DFT results

| formula | symmetry | case | method | remark | result |
|---|---|---|---|---|---|
| wurtzite GaN | #186 | Cd_Ga-Beᵢ complex, charge +1, C1 but nearly Cs symmetry, local vibrational mode: the 2nd highest of 7 | HSE06 at r2SCAN's lattice | - | harmonic wavenumber 838 cm-1 |
| α-cristobalite SiO2(101) with 4.9 single silanols per nm² | - | band of the O-H stretch of hydrogen-bonded OH bonded to Si (one mode per cell) at the reacting site before the step O-HfCl2(OH)* + H2O → O-HfCl(OH)2* + HCl (earlier: HfCl4 binds at O-H and loses Cl as HCl, then H2O replaces the grafted group's Cl with OH, releasing HCl), 1.6 nm² cell | rev-vdW-DF2 | such values missed their lab check in r2SCAN+rVV10 | harmonic wavenumber 3277 cm-1 |
| diamond-cubic Ge | - | B_Ge-S_Ge complex, at the measured lattice, charge +1, C3v symmetry, local vibrational mode: the highest of 2, 2-fold degenerate | RPBE | - | harmonic wavenumber (64-site cell, one k-point) 630 cm-1 |
| clean Ir(111) surface | - | band of the O-H stretch of weakly hydrogen-bonded OH bonded to two Ir (one mode per cell) at the reacting site after the step H2O → OH* + H* (H2O dissociates at a bond to H), supercell cross-section 1.0 nm² | DFT (PBEsol) | such values missed their lab check in r2SCAN+rVV10; the product may have lower forms | harmonic wavenumber 3412 cm-1 |
| hydrogen-terminated Si-face 4H-SiC(0001) surface (one H on each surface Si) | - | band of the Si-H stretch of SiH bonded to three C (4 modes per cell) at the reacting site after the step Si-H* + Hf(NMe2)4 → Si-Hf(NMe2)3* + HNMe2, supercell cross-section 1.0 nm² | DFT (PBEsol) | the product may have lower forms | harmonic wavenumber (intensity-weighted mean) 2077 cm-1 |
| HfO₂ | #29 | N_O-Y_Hf complex, charge +2, at a 3-fold site of O, C1 symmetry, local vibrational mode: the only one | DFT (r2SCAN) | its lab check passed, but had no case like this | harmonic wavenumber 937 cm-1; harmonic wavenumber (¹⁵N in place of ¹⁴N at the defect's N) 916 cm-1 |
| pristine Si(001)(2×1) | - | band of the Si-Cl stretch of Cl bonded to Si (one mode per cell) at the reacting site after the step SiH3Cl(g) → SiH2Cl* + H* (at neighbouring atoms of two dimers in one row (bare Si and bare Ge)), supercell cross-section 2.4 nm² | DFT (PBEsol) | the product may have lower forms | harmonic wavenumber 527 cm-1 |
| clean Mo(110) surface | - | band of the C-H stretch of CH3 bonded to C (one mode per cell) at the reacting site after the step Pt(MeCp)Me3 → Pt(MeCp)Me2* + Me*, supercell cross-section 1.1 nm² | DFT (PBEsol) | such values missed their lab check in r2SCAN+rVV10; other bonds also changed, which the equation doesn't show; the product may have lower forms | harmonic wavenumber 2978 cm-1 |
| clean Ru(0001) surface | - | band of the bend of CH bonded to two C and two Ru (mixed with the bend of CH bonded to two C and Ru; C-C stretch of CH bonded to two C and Ru; the 2nd highest in wavenumber of 3 such; one mode per cell) at the reacting site after the step RuCp2 → C10H9Ru* + H* (RuCp2 dissociates at a C-H bond of a ring), supercell cross-section 1.0 nm² | r2SCAN+rVV10 | such values missed their lab check in r2SCAN+rVV10; the product may have lower forms | harmonic wavenumber 1048 cm-1 |
| zinc-blende ZnSe | #216 | Li_Zn-Li_Zn complex, charge 0, Cs symmetry, local vibrational mode: the highest of 4 | DFT (r2SCAN) | - | harmonic wavenumber 502 cm-1; harmonic wavenumber (64-site cell, one k-point) 502 cm-1; harmonic wavenumber (⁶Li in place of ⁷Li at both of the defect's Li) 540 cm-1 |
| InGaZnO₄ (amorphous, surface OH: 6.9 nm⁻²) | - | band of the bend of OH bonded to Ga (one mode per cell) at the reacting site before the step O-Si(SiCl3)Cl2* + H2O → O-Si(SiCl3)Cl(OH)* + HCl (earlier: Si2Cl6 binds at O-H and loses Cl as HCl; SiCl3 = trichlorosilyl), supercell cross-section 1.2 nm² | DFT (PBEsol) | such values missed their lab check in r2SCAN+rVV10; one small patch, and a learned potential made the glass | harmonic wavenumber 835 cm-1 |